DFT results

crystal & case & functional & remark & ground-state O partial charge from intrinsic atomic orbitals [e] \\
\hline
nitrided SiO$_{2}$/4H-SiC (polar faces) & added O atom (bonded to 1 C at 1.37 Å and 1 Si at 1.58 Å with an angle of 143°; 0.5 Å into the 4H-SiC from the interface at the C face (000-1) of 4H-SiC) at interstitial O (charge 0; 0.5 Å into the 4H-SiC from the interface at the C face (000-1) of 4H-SiC) in a stack & HSE06 & one small model of the interface; a lower structure may be missing & -0.65 \\
m-phase HfO$_{2}$(001) on an amorphous SiO$_{2}$ layer & O atom (bonded to 1 H at 0.96 Å and 2 Hf at 2.10 to 2.15 Å; bonded to the added H; 0.5 Å into the monoclinic HfO2 from the interface) at interstitial H (charge +1; 0.4 Å into the amorphous SiO2 from the interface) in a stack & HSE06 & one small model of the interface & -0.74 \\
Al-doped HfO2/SiO2 on Si(001) & O atom (bonded to 2 Si at 1.62 to 1.63 Å with an angle of 143°; 3.3 Å from the defect's centre; 1.0 Å into the amorphous SiO2 from the Si/SiO2 interface at the channel's lower face) at a Si dangling bond (backed by three Si) (charge +1; 1.0 Å into the Si from the Si/SiO2 interface at the channel's lower face) in a stack & HSE06 & one small model of the interface & -0.89 \\
amorphous SiO2 on amorphous InGaZnO4 (model 2) & O atom (bonded to 2 Ga at 1.82 to 1.90 Å and 1 Zn at 1.97 Å; 7.0 Å into the amorphous InGaZnO4 from the interface) in a stack & HSE06 & one small model of the interface & -0.94 \\
amorphous Al$_{2}$O$_{3}$ film on amorphous SiO$_{2}$ & O atom (bonded to 1 Si at 1.61 Å and 1 Al at 1.72 Å with an angle of 124°; 0.2 Å into the amorphous SiO2 from the interface) in a stack & HSE06 & one small model of the interface & -0.93 \\
HfO$_{2}$/Ga-terminated GaAs(001) & O atom (bonded to 1 Ga at 1.77 Å and 1 Hf at 1.93 Å with an angle of 137°; 1.0 Å into the amorphous HfO2 from the interface) in a stack & HSE06 & one small model of the interface & -0.77 \\
SiO2 on Si(001) (model 2) & O atom (bonded to 2 Si at 1.64 to 1.71 Å with an angle of 134°; 2.8 Å from the defect's centre; 2.1 Å into the Si from the interface) at a regular Si-Si bond with added H (charge +1; 1.9 Å into the Si from the interface) in a stack & HSE06 & one small model of the interface & -0.86 \\
orthorhombic Hf$_{0.5}$Zr$_{0.5}$O$_{2}$(100) film on an amorphous SiO$_{2}$ substrate & O atom (bonded to 2 Zr at 2.04 to 2.17 Å and 1 Hf at 2.15 Å; 2.4 Å from the defect's centre; 1.9 Å into the orthorhombic Hf0.5Zr0.5O2 from the interface) at interstitial H (charge -1; 0.4 Å into the amorphous SiO2 from the interface) in a stack & HSE06 & one small model of the interface; the alloy is an ordered stand-in & -0.80 \\